scalar-relativistic LDA predicts that the Be–I pair (neutral atoms, isolated) (lowest-energy electronic solution found, vs. two non-interacting atoms) (remark: not checked against measurements) has a pair potential V(r) at r = 1 Å of 49.20 eV, a pair potential V(r) at r = 1.1 Å of 33.05 eV, a pair potential V(r) at r = 1.2 Å of 21.63 eV, a pair potential V(r) at r = 1.3 Å of 13.47 eV, a pair potential V(r) at r = 1.4 Å of 7.692 eV and a pair potential V(r) at r = 1.5 Å of 3.675 eV.
scalar-relativistic MP2 predicts that the isolated neutral Pt–Pt diatomic system (lowest-energy electronic solution found, vs. two non-interacting atoms) (remark: not checked against measurements; lacks spin-orbit coupling, which matters here) has a pair potential V(r) at r = 2 Å of -2.055 eV and a pair potential V(r) at r = 2.2 Å of -3.523 eV.
scalar-relativistic Hartree-Fock gives an isolated pair of neutral As and In atoms (lowest electronic state found, relative to the separate atoms) (remark: not checked against measurements) a pair potential V(r) at r = 1.3 Å of 48.06 eV, a pair potential V(r) at r = 1.4 Å of 31.96 eV, a pair potential V(r) at r = 1.5 Å of 21.47 eV, a pair potential V(r) at r = 1.6 Å of 14.49 eV, a pair potential V(r) at r = 1.8 Å of 6.630 eV and a pair potential V(r) at r = 2 Å of 2.492 eV.
scalar-relativistic CCSD(T) predicts that an isolated pair of neutral Ba and Tl atoms (lowest electronic state found, relative to the separate atoms) (remark: not checked against measurements) has a pair potential V(r) at r = 1 Å of 384.5 eV and a pair potential V(r) at r = 1.1 Å of 248.8 eV.
scalar-relativistic Hartree-Fock gives the Na–Xe pair (neutral atoms, isolated) (lowest-energy electronic solution found, vs. two non-interacting atoms) (remark: not checked against measurements; the basis may hold a barely bound electron too tightly) a pair potential V(r) at r = 0.35 Å of 3009.2 eV.
scalar-relativistic PBE0 gives an isolated pair of neutral Ga and Se atoms (lowest electronic state found, relative to the separate atoms) (remark: not checked against measurements) a pair potential V(r) at r = 2 Å of -2.927 eV.
scalar-relativistic PBE0 gives an isolated pair of neutral Tc and Bi atoms (lowest electronic state found, relative to the separate atoms) (remark: not checked against measurements) a pair potential V(r) at r = 0.4 Å of 8052.1 eV, a pair potential V(r) at r = 0.45 Å of 5630.0 eV, a pair potential V(r) at r = 0.5 Å of 4053.9 eV, a pair potential V(r) at r = 0.6 Å of 2256.8 eV, a pair potential V(r) at r = 0.7 Å of 1311.9 eV and a pair potential V(r) at r = 0.8 Å of 778.7 eV.
scalar-relativistic MP2 predicts that the Ne–Cu pair (neutral atoms, isolated) (lowest-energy electronic solution found, vs. two non-interacting atoms) (remark: not checked against measurements) has a pair potential V(r) at r = 0.15 Å of 9825.3 eV, a pair potential V(r) at r = 0.2 Å of 5588.8 eV, a pair potential V(r) at r = 0.25 Å of 3529.6 eV, a pair potential V(r) at r = 0.3 Å of 2374.9 eV, a pair potential V(r) at r = 0.35 Å of 1594.9 eV and a pair potential V(r) at r = 0.4 Å of 1095.7 eV.
scalar-relativistic MP2 gives the Ca–Mo pair (neutral atoms, isolated) (lowest-energy electronic solution found, vs. two non-interacting atoms) (remark: not checked against measurements) a pair potential V(r) at r = 0.35 Å of 4067.2 eV, a pair potential V(r) at r = 0.4 Å of 2810.7 eV, a pair potential V(r) at r = 0.45 Å of 2012.5 eV, a pair potential V(r) at r = 0.5 Å of 1484.7 eV, a pair potential V(r) at r = 0.6 Å of 857.2 eV and a pair potential V(r) at r = 0.7 Å of 518.6 eV.
scalar-relativistic PBE0 gives the Nb–Lu pair (neutral atoms, isolated) (lowest-energy electronic solution found, vs. two non-interacting atoms) (remark: not checked against measurements) a pair potential V(r) at r = 1.4 Å of 31.50 eV, a pair potential V(r) at r = 1.5 Å of 18.89 eV, a pair potential V(r) at r = 1.6 Å of 10.89 eV, a pair potential V(r) at r = 1.8 Å of 2.965 eV, a pair potential V(r) at r = 2 Å of -0.077 eV and a pair potential V(r) at r = 2.2 Å of -1.162 eV.
scalar-relativistic r2SCAN gives the O–Os pair (neutral atoms, isolated) (lowest-energy electronic solution found, vs. two non-interacting atoms) (remark: not checked against measurements) a pair potential V(r) at r = 0.5 Å of 896.0 eV, a pair potential V(r) at r = 0.6 Å of 485.1 eV and a pair potential V(r) at r = 0.7 Å of 264.8 eV.
scalar-relativistic PBE0 gives the Cd–Cs pair (neutral atoms, isolated) (lowest-energy electronic solution found, vs. two non-interacting atoms) (remark: not checked against measurements) a pair potential V(r) at r = 1.4 Å of 58.80 eV, a pair potential V(r) at r = 1.5 Å of 41.12 eV, a pair potential V(r) at r = 1.6 Å of 29.16 eV, a pair potential V(r) at r = 1.8 Å of 15.22 eV, a pair potential V(r) at r = 2 Å of 8.351 eV and a pair potential V(r) at r = 2.2 Å of 4.792 eV.
scalar-relativistic r2SCAN predicts that the Cl–Rh pair (neutral atoms, isolated) (lowest-energy electronic solution found, vs. two non-interacting atoms) (remark: not checked against measurements) has a pair potential V(r) at r = 1.2 Å of 38.75 eV, a pair potential V(r) at r = 1.3 Å of 23.26 eV, a pair potential V(r) at r = 1.4 Å of 13.33 eV, a pair potential V(r) at r = 1.5 Å of 6.896 eV, a pair potential V(r) at r = 1.6 Å of 2.733 eV and a pair potential V(r) at r = 1.8 Å of -1.567 eV.
scalar-relativistic Hartree-Fock predicts that an isolated pair of neutral Mg and Bi atoms (lowest electronic state found, relative to the separate atoms) (remark: not checked against measurements) has a pair potential V(r) at r = 0.6 Å of 855.6 eV, a pair potential V(r) at r = 0.7 Å of 519.5 eV, a pair potential V(r) at r = 0.8 Å of 330.2 eV and a pair potential V(r) at r = 0.9 Å of 210.6 eV.
scalar-relativistic ωB97M-V predicts that the Pd–Ta pair (neutral atoms, isolated) (lowest-energy electronic solution found, vs. two non-interacting atoms) (remark: not checked against measurements; lacks spin-orbit coupling, which matters here) has a pair potential V(r) at r = 1.8 Å of 2.169 eV, a pair potential V(r) at r = 2 Å of -0.752 eV and a pair potential V(r) at r = 2.2 Å of -1.688 eV.
scalar-relativistic CCSD(T) predicts that the B–Tl pair (neutral atoms, isolated) (lowest-energy electronic solution found, vs. two non-interacting atoms) (remark: not checked against measurements) has a pair potential V(r) at r = 0.2 Å of 6431.5 eV, a pair potential V(r) at r = 0.3 Å of 2633.2 eV, a pair potential V(r) at r = 0.35 Å of 1792.2 eV, a pair potential V(r) at r = 0.4 Å of 1256.9 eV, a pair potential V(r) at r = 0.45 Å of 909.6 eV and a pair potential V(r) at r = 0.5 Å of 677.0 eV.
scalar-relativistic PBE0 predicts that the Cr–Se pair (neutral atoms, isolated) (lowest-energy electronic solution found, vs. two non-interacting atoms) (remark: not checked against measurements) has a pair potential V(r) at r = 0.6 Å of 745.5 eV, a pair potential V(r) at r = 0.7 Å of 453.1 eV, a pair potential V(r) at r = 0.8 Å of 281.7 eV, a pair potential V(r) at r = 0.9 Å of 175.5 eV, a pair potential V(r) at r = 1 Å of 110.1 eV and a pair potential V(r) at r = 1.1 Å of 69.44 eV.
scalar-relativistic PBE0 predicts that the Sc–As pair (neutral atoms, isolated) (lowest-energy electronic solution found, vs. two non-interacting atoms) (remark: not checked against measurements) has a pair potential V(r) at r = 1.2 Å of 46.09 eV, a pair potential V(r) at r = 1.3 Å of 30.05 eV, a pair potential V(r) at r = 1.4 Å of 19.29 eV, a pair potential V(r) at r = 1.5 Å of 11.99 eV, a pair potential V(r) at r = 1.6 Å of 7.072 eV and a pair potential V(r) at r = 1.8 Å of 1.210 eV.
scalar-relativistic CCSD(T) gives the S–Pb pair (neutral atoms, isolated) (lowest-energy electronic solution found, vs. two non-interacting atoms) (remark: not checked against measurements) a pair potential V(r) at r = 0.9 Å of 243.4 eV.
scalar-relativistic CCSD(T) predicts that the Zr–Rh pair (neutral atoms, isolated) (lowest-energy electronic solution found, vs. two non-interacting atoms) (remark: not checked against measurements; less sure, as one determinant describes the pair poorly) has a pair potential V(r) at r = 2 Å of -4.926 eV.
scalar-relativistic MP2 predicts that the Ar–K pair (neutral atoms, isolated) (lowest-energy electronic solution found, vs. two non-interacting atoms) (remark: not checked against measurements) has a pair potential V(r) at r = 0.15 Å of 11831.8 eV, a pair potential V(r) at r = 0.2 Å of 6800.6 eV, a pair potential V(r) at r = 0.25 Å of 4358.9 eV, a pair potential V(r) at r = 0.3 Å of 2974.3 eV, a pair potential V(r) at r = 0.35 Å of 2046.7 eV and a pair potential V(r) at r = 0.4 Å of 1456.1 eV.
scalar-relativistic r2SCAN predicts that the Ru–Pt pair (neutral atoms, isolated) (lowest-energy electronic solution found, vs. two non-interacting atoms) (remark: not checked against measurements; lacks spin-orbit coupling, which matters here) has a pair potential V(r) at r = 1.1 Å of 150.9 eV, a pair potential V(r) at r = 1.2 Å of 91.89 eV, a pair potential V(r) at r = 1.3 Å of 55.84 eV, a pair potential V(r) at r = 1.4 Å of 33.46 eV, a pair potential V(r) at r = 1.5 Å of 19.24 eV and a pair potential V(r) at r = 1.6 Å of 10.40 eV.
scalar-relativistic CCSD(T) gives the Ne–Re pair (neutral atoms, isolated) (lowest-energy electronic solution found, vs. two non-interacting atoms) (remark: not checked against measurements) a pair potential V(r) at r = 0.25 Å of 7168.4 eV, a pair potential V(r) at r = 0.3 Å of 4595.2 eV, a pair potential V(r) at r = 0.6 Å of 595.3 eV, a pair potential V(r) at r = 0.7 Å of 335.9 eV and a pair potential V(r) at r = 0.8 Å of 199.7 eV.
scalar-relativistic CCSD(T) gives the Ti–Cd pair (neutral atoms, isolated) (lowest-energy electronic solution found, vs. two non-interacting atoms) (remark: not checked against measurements) a pair potential V(r) at r = 0.3 Å of 7064.5 eV, a pair potential V(r) at r = 0.35 Å of 4753.1 eV, a pair potential V(r) at r = 0.4 Å of 3329.1 eV, a pair potential V(r) at r = 0.45 Å of 2404.6 eV, a pair potential V(r) at r = 0.5 Å of 1785.8 eV and a pair potential V(r) at r = 0.6 Å of 1015.8 eV.
scalar-relativistic r2SCAN gives the Si–Re pair (neutral atoms, isolated) (lowest-energy electronic solution found, vs. two non-interacting atoms) (remark: not checked against measurements; lacks spin-orbit coupling, which matters here) a pair potential V(r) at r = 1.5 Å of 10.09 eV, a pair potential V(r) at r = 1.6 Å of 4.648 eV, a pair potential V(r) at r = 1.8 Å of -1.241 eV and a pair potential V(r) at r = 2 Å of -3.393 eV.
scalar-relativistic PBE0 predicts that the Sc–Se pair (neutral atoms, isolated) (lowest-energy electronic solution found, vs. two non-interacting atoms) (remark: not checked against measurements) has a pair potential V(r) at r = 1.2 Å of 49.11 eV, a pair potential V(r) at r = 1.3 Å of 32.11 eV, a pair potential V(r) at r = 1.4 Å of 20.64 eV, a pair potential V(r) at r = 1.5 Å of 12.20 eV, a pair potential V(r) at r = 1.6 Å of 6.290 eV and a pair potential V(r) at r = 1.8 Å of -0.543 eV.
scalar-relativistic ωB97M-V gives the Cr–Rb pair (neutral atoms, isolated) (lowest-energy electronic solution found, vs. two non-interacting atoms) (remark: not checked against measurements) a pair potential V(r) at r = 0.6 Å of 853.0 eV, a pair potential V(r) at r = 0.7 Å of 512.2 eV, a pair potential V(r) at r = 0.8 Å of 312.4 eV, a pair potential V(r) at r = 0.9 Å of 193.1 eV, a pair potential V(r) at r = 1 Å of 124.1 eV and a pair potential V(r) at r = 1.1 Å of 80.63 eV.
scalar-relativistic LDA gives the V–Te pair (neutral atoms, isolated) (lowest-energy electronic solution found, vs. two non-interacting atoms) (remark: not checked against measurements) a pair potential V(r) at r = 0.3 Å of 7694.0 eV, a pair potential V(r) at r = 0.35 Å of 5190.1 eV, a pair potential V(r) at r = 0.4 Å of 3641.2 eV, a pair potential V(r) at r = 0.45 Å of 2642.1 eV, a pair potential V(r) at r = 0.5 Å of 1949.9 eV and a pair potential V(r) at r = 0.6 Å of 1064.9 eV.
scalar-relativistic MP2 predicts that the Li–Sr pair (neutral atoms, isolated) (lowest-energy electronic solution found, vs. two non-interacting atoms) (remark: not checked against measurements; less sure, as one determinant describes the pair poorly) has a pair potential V(r) at r = 1.3 Å of 13.52 eV, a pair potential V(r) at r = 1.4 Å of 10.04 eV, a pair potential V(r) at r = 1.5 Å of 7.662 eV and a pair potential V(r) at r = 1.6 Å of 6.020 eV.
scalar-relativistic Hartree-Fock gives the Ge–Ta pair (neutral atoms, isolated) (lowest-energy electronic solution found, vs. two non-interacting atoms) (remark: not checked against measurements; lacks spin-orbit coupling, which matters here) a pair potential V(r) at r = 1 Å of 180.0 eV, a pair potential V(r) at r = 1.1 Å of 114.9 eV, a pair potential V(r) at r = 1.2 Å of 74.20 eV, a pair potential V(r) at r = 1.3 Å of 48.52 eV, a pair potential V(r) at r = 1.4 Å of 32.15 eV and a pair potential V(r) at r = 1.5 Å of 21.01 eV.
scalar-relativistic PBE0 gives the He–Se pair (neutral atoms, isolated) (lowest-energy electronic solution found, vs. two non-interacting atoms) (remark: not checked against measurements) a pair potential V(r) at r = 0.7 Å of 56.03 eV, a pair potential V(r) at r = 0.8 Å of 32.93 eV, a pair potential V(r) at r = 0.9 Å of 19.58 eV, a pair potential V(r) at r = 1 Å of 11.86 eV, a pair potential V(r) at r = 1.1 Å of 7.401 eV and a pair potential V(r) at r = 1.2 Å of 4.823 eV.
scalar-relativistic ωB97M-V gives the O–Cu pair (neutral atoms, isolated) (lowest-energy electronic solution found, vs. two non-interacting atoms) (remark: not checked against measurements) a pair potential V(r) at r = 1.5 Å of -2.132 eV.